DFT results

| Formula | Space group | System | Functional | Remark | Result |
|---|---|---|---|---|---|
| SrScHfPt2 | #119 | - | DFT (PBEsol) | - | min. optical phonon freq. at Γ (imag. as negative) 89.73 1/cm |
| Y2HfO5 | #63 | (001) facet, 5.4 Å slab | r2SCAN meta-GGA | - | E_vac − E_VBM 4.15 eV |
| Zn5Pb3Si4 | #215 | - | WC | - | density of electronic states g(E) within roughly 0.4 eV on either side of the Fermi level 0.361 states/eV per atom |
| CaTi2O4 | Cmcm | - | DFT (PBEsol) | doubtful: the average over energy may be far from the value at the Fermi level itself, and can even change the other way | density of electronic states g(E) within roughly 0.4 eV on either side of the Fermi level 0.412 states/eV per atom |
| SrPd4Bi2 | P42/mnm | - | BEEF-vdW | - | density of electronic states g(E) within roughly 0.4 eV on either side of the Fermi level 0.540 states/eV per atom |
| Ti4Nb2Mo | #2 | (001) facet, 12.1 Å slab | HSE06 hybrid DFT | doubtful: it includes the strain energy of another functional's geometry | γ_surf 2.31 J m-2 |
| Ta2Mo | #139 | - | r2SCAN meta-GGA | - | calculated E_gap 0.00 eV |
| In2Ga3Al3As8 | #160 | - | LAK | - | calculated widest gap in the density of states around EF 1.041 eV; calculated E_LUMO − E_HOMO 1.041 eV |
| CuPtF6 | #2 | chromium atom occupying a platinum lattice site, sublattice concentration 1/6 | PBEsol+DMFT | - | largest long-lived d-shell local moment in the paramagnetic state 2.895 μB; largest unscreened (instantaneous) d-shell local moment 3.027 μB |
| Hf3TiIn | #63 | (001) facet, 8.7 Å slab | DFT (PBEsol) | - | density of electronic states g(E) within roughly 0.2 eV on either side of the Fermi level 1.147 states/eV per atom |
| Ta2NbCN2 | #156 | (11-20) facet, 5.9 Å slab | r2SCAN+SOC | doubtful: it includes the strain energy of another functional's geometry | γ_surf 3.06 J m-2 |
| Cs2SnBr4I2 | #139 | (100) facet, 4.0 Å slab | AM05 | - | E_vac − E_VBM 5.91 eV |
| TlIO4 | #88 | - | DFT (PBEsol) | - | average volume per atom 18.0 Å3/atom |
| SrCaAuAg | - | (110) film, about 8 Å thick, with Cu for the outermost Ag | DFT (PBEsol) | - | mean nearest-neighbour distance 3.064 Å; separation of the outermost nuclei along the surface normal 5.449 Å; distance from a substituent to the closest unsubstituted atom of the slab 2.944 Å |
| Bi4Ta2O11 | P-1 | P substituting for O (site 4 of 11), 1 in 22 | BLYP | doubtful: it includes the strain energy of another functional's geometry | substitutional energy 5.50 eV |
| CrAl | #129 | (101) facet, 10.6 Å slab | r2SCAN meta-GGA | - | density of electronic states g(E) within roughly 0.2 eV on either side of the Fermi level 0.578 states/eV per atom |
| PtPd2Ge4 | #166 | nickel atom occupying a platinum lattice site, sublattice concentration 1/4 | BEEF-vdW | - | density of electronic states g(E) within roughly 0.4 eV on either side of the Fermi level 0.384 states/eV per atom |
| La2AgIn3 | P3m1 | neutral In-on-Ag antisite, 36-atom cell | r2SCAN meta-GGA | - | density of electronic states g(E) within roughly 0.4 eV on either side of the Fermi level 0.450 states/eV per atom |
| NaCu4Se3S | P3m1 | - | r2SCAN meta-GGA | - | density of electronic states g(E) within roughly 0.4 eV on either side of the Fermi level 0.282 states/eV per atom |
| NbGeTe4 | Cmc21 | - | rVV10 | - | calculated E_gap 0.00 eV |
| glaserite-type Rb3NaRu2O8 | - | neutral native sodium interstitial, 28-atom host supercell | HSE06 hybrid DFT | - | calculated E_LUMO − E_HOMO 0.710 eV; net spin magnetization integrated over the cell 7 μB; maximum spin magnetic moment on a single atom 0.936 μB |
| SrCoGe2 | #166 | (11-20) facet, 8.0 Å slab | HSE06 hybrid DFT | - | density of electronic states g(E) within roughly 0.2 eV on either side of the Fermi level 0.274 states/eV per atom; spin polarisation near the Fermi level 8.79 % |
| B2 ScPd | - | - | DFT (PBEsol) | - | density of electronic states g(E) within roughly 0.4 eV on either side of the Fermi level 0.720 states/eV per atom |
| ScZrRuFe | #216 | (110) facet, 6.7 Å slab | HSE03 | - | calculated E_gap 0.00 eV |
| MnAu2Ga | Fm-3m | neutral Mn-on-Au antisite, 32-atom cell | r2SCAN meta-GGA | - | mean outward relaxation of the nearest neighbours around the defect 0.080 Å; largest displacement magnitude among host-lattice atoms 0.200 Å |
| HfZrGa2 | #109 | (110) facet, 6.8 Å slab | HISS | - | calculated E_gap 0.00 eV |
| Pt5PdCu4 | #123 | (110) facet, 3.9 Å slab | HSE06 hybrid DFT | doubtful: it includes the strain energy of another functional's geometry | γ_surf 1.91 J m-2 |
| NiCu4 | #139 | (101) facet, 7.4 Å slab | vdW-DF-cx | doubtful: it includes the strain energy of another functional's geometry | γ_surf 2.59 J m-2 |
| TaMoRuRh5 | #38 | - | MACE-MPA-0 (machine-learned potential) | - | shear modulus (VRH average) 138.9 GPa; E_Hill 361.1 GPa; highest Γ-point phonon frequency of the simulation cell 234.6 1/cm; Poisson's ratio (Voigt–Reuss–Hill average) 0.300; longitudinal wave speed cL in a polycrystal 6.175 km/s; polycrystalline shear wave velocity 3.300 km/s |
| BeZn4Se3Te2 | Imm2 | Ga substituting for Zn (site 2 of 4), 1 in 12 | MACE-MPA-0 (machine-learned potential) | - | substitutional energy 0.62 eV |
| Ba2InGaBi2 | #6 | - | HSE06 hybrid DFT | doubtful: it includes the strain energy of another functional's geometry | BaGaBi–BaInBi mixing energy (P3m1 endmembers as reference) 4.731 meV atom⁻¹ |
| NbTe5 | #63 | 2D slab, 2 layers thick | r2SCAN+D3(BJ) | - | vacuum work function 4.20 eV |